When O vacancy decorated with 2 H atoms near the amorphous SiO$_2$/amorphous InGaZnO$_4$ interface (z = 6.4 Å into amorphous InGaZnO$_4$, with z = 0 at interface 1) is calculated with HISS (remark: one site in one model; the passivant doesn't stay bonded at the defect; not checked against measurements), the binding energy (positive if bound) relative to 2 free H atoms (Fermi level at the CBM of amorphous InGaZnO4) is 5.03 eV.